{"compound": "Ag1 As1 Ga2 Se2", "space_group": "I4̄m2, tetragonal", "method": "HSE12", "theoretical bandgap energy [eV]": 1.18}
{"compound": "As1 Sc2(100) slab", "space_group": "P4/nmm, tetragonal", "system": "slab thickness = 11.8 Å", "method": "r2SCAN meta-GGA", "theoretical bandgap energy [eV]": 0.00}
{"compound": "Ag1 Cu1 Hg1 S4 Si1", "space_group": "I4̄, tetragonal", "system": "substitutional Se on the S site (Se_S), 1 of 16 replaced", "method": "r2SCAN meta-GGA", "cell parameter a [angstrom]": 5.594, "c lattice constant [angstrom]": 10.68, "average distance from the dopant site to its 4 nearest neighbors [angstrom]": 2.503, "volumetric strain based on volume per atom [%]": 0.985}
{"compound": "Ba1 Hf1 P2(112̄0) slab", "space_group": "R3̄m, rhombohedral", "system": "slab thickness = 7.8 Å", "method": "DFT (PBEsol)", "ionization potential (IP) [eV]": 3.39}
{"compound": "Bi1 H1 Sr1 Zn1", "space_group": "P3m1, trigonal", "system": "neutral H vacancy (V_H), 36-atom supercell, referenced to the pure elements", "method": "r2SCAN meta-GGA", "remark": "doubtful", "ΔEf [eV]": 0.84}
{"compound": "Al1 As4 Ga1 Sc2", "space_group": "Amm2, orthorhombic", "method": "r2SCAN meta-GGA", "E_form [eV per atom]": -0.74}
{"compound": "Ba1 F10 Sr1 Y2", "space_group": "C2/m, monoclinic", "method": "r2SCAN meta-GGA", "V/N [Å^3/atom]": 20.5}
{"compound": "Ba6 Ni5 O15", "space_group": "R32, rhombohedral", "system": "substitutional Co on the Ni site (Co_Ni) (site 2 of 3), 1 of 5 replaced", "method": "DFT (PBEsol)", "energy of substitution [eV]": -0.79}
{"compound": "Ge1 In1 S3", "space_group": "P3̄1m, trigonal", "method": "HSE06+D3", "V/N [Å^3/atom]": 22.9}
{"compound": "Bi1 Cs1 S1 Te1(112̄0) slab", "space_group": "R3m, rhombohedral", "system": "slab thickness = 10.9 Å", "method": "DFT (PBEsol)", "surface energy σ [J/m2]": 0.33}
{"compound": "Ge1 Ru1 Sm1(100) slab", "space_group": "P4/nmm, tetragonal", "system": "slab thickness = 6.4 Å", "method": "DFT (PBEsol)", "work function [eV]": 3.40}
{"compound": "Mn2AlO6", "system": "(10-10) film, about 8 Å thick (on the ordered crystal's own axes), with Fe for the outermost Mn", "method": "HSE06 hybrid DFT", "remark": "doubtful", "theoretical bandgap energy [eV]": 0.83}